{"compound": "YScAu6", "space_group": "C2/m", "method": "r2SCAN meta-GGA", "perceptual lightness L*": 76, "color coordinate a*": 0.00, "b* value": 11, "CIELAB chroma": 11}
{"compound": "antiperovskite AlCo3C", "method": "r2SCAN meta-GGA", "perceptual lightness L*": 77, "color coordinate a*": 2, "b* value": 5, "CIELAB chroma": 6}
{"compound": "V4TaHf", "space_group": "#216", "method": "r2SCAN meta-GGA", "perceptual lightness L*": 84, "color coordinate a*": -4, "b* value": 1, "CIELAB chroma": 4}
{"compound": "Au4PdNb5", "space_group": "#123", "method": "r2SCAN meta-GGA", "perceptual lightness L*": 80, "color coordinate a*": 1, "b* value": 6, "CIELAB chroma": 7}
{"compound": "NiSrAs", "space_group": "#194", "method": "r2SCAN meta-GGA", "perceptual lightness L*": 72, "color coordinate a*": -10, "b* value": 19, "CIELAB chroma": 22}
{"compound": "La6SiSe3S2", "space_group": "C2/m", "method": "r2SCAN+rVV10", "perceptual lightness L*": 55, "color coordinate a*": 3, "b* value": 2, "CIELAB chroma": 4}
{"compound": "Zn2Mg10Ba", "space_group": "#69", "method": "r2SCAN meta-GGA", "perceptual lightness L*": 92, "color coordinate a*": 0.00, "b* value": 1, "CIELAB chroma": 1}
{"compound": "YIr3B4", "space_group": "P63/m", "method": "r2SCAN meta-GGA", "perceptual lightness L*": 75, "color coordinate a*": -1, "b* value": -1, "CIELAB chroma": 2}
{"compound": "Zn2AuIr", "space_group": "#139", "method": "r2SCAN meta-GGA", "perceptual lightness L*": 80, "color coordinate a*": 0.00, "b* value": 7, "CIELAB chroma": 7}
{"compound": "CuNiP", "space_group": "#216", "method": "r2SCAN meta-GGA", "perceptual lightness L*": 67, "color coordinate a*": 10, "b* value": 7, "CIELAB chroma": 12}
{"compound": "La2Ir4InAs3", "space_group": "P-4m2", "method": "r2SCAN meta-GGA", "perceptual lightness L*": 73, "color coordinate a*": 2, "b* value": -1, "CIELAB chroma": 2}
{"compound": "Ni5As4", "space_group": "#12", "method": "r2SCAN meta-GGA", "perceptual lightness L*": 80, "color coordinate a*": 1, "b* value": 7, "CIELAB chroma": 7}
{"compound": "Ir2RhW", "space_group": "#40", "method": "r2SCAN meta-GGA", "perceptual lightness L*": 82, "color coordinate a*": -1, "b* value": -1, "CIELAB chroma": 2}
{"compound": "WTa", "space_group": "#8", "method": "r2SCAN meta-GGA", "perceptual lightness L*": 78, "color coordinate a*": 1, "b* value": 2, "CIELAB chroma": 2}
{"compound": "Ca5Cu2Ga", "space_group": "I4/mcm", "method": "r2SCAN meta-GGA", "perceptual lightness L*": 84, "color coordinate a*": -1, "b* value": 2, "CIELAB chroma": 2}
{"compound": "TlPd6Ti", "space_group": "#123", "method": "r2SCAN meta-GGA", "perceptual lightness L*": 85, "color coordinate a*": -1, "b* value": 1, "CIELAB chroma": 1}
{"compound": "Pd2LaP2", "space_group": "#139", "method": "r2SCAN meta-GGA", "perceptual lightness L*": 71, "color coordinate a*": 0.00, "b* value": -1, "CIELAB chroma": 1}
{"compound": "GaCuRh2", "space_group": "#123", "method": "r2SCAN meta-GGA", "perceptual lightness L*": 79, "color coordinate a*": -1, "b* value": 2, "CIELAB chroma": 2}
{"compound": "Ta4C2SbAs", "space_group": "#187", "method": "r2SCAN meta-GGA", "perceptual lightness L*": 80, "color coordinate a*": 0.00, "b* value": 8, "CIELAB chroma": 8}
{"compound": "Zn3Cu2Ba", "space_group": "#191", "method": "r2SCAN meta-GGA", "perceptual lightness L*": 85, "color coordinate a*": 0.00, "b* value": 2, "CIELAB chroma": 2}
{"compound": "Y2Mg2Pd3", "space_group": "C2/m", "method": "r2SCAN meta-GGA", "perceptual lightness L*": 78, "color coordinate a*": 4, "b* value": 8, "CIELAB chroma": 9}
{"compound": "Sr4Sb3", "space_group": "#220", "method": "r2SCAN+rVV10", "perceptual lightness L*": 62, "color coordinate a*": -7, "b* value": -11, "CIELAB chroma": 13}
{"compound": "PtNiCo4", "space_group": "#47", "method": "r2SCAN meta-GGA", "perceptual lightness L*": 84, "color coordinate a*": 0.00, "b* value": 2, "CIELAB chroma": 2}
{"compound": "Zn2NiSr", "space_group": "#166", "method": "r2SCAN meta-GGA", "perceptual lightness L*": 81, "color coordinate a*": -2, "b* value": 0.00, "CIELAB chroma": 2}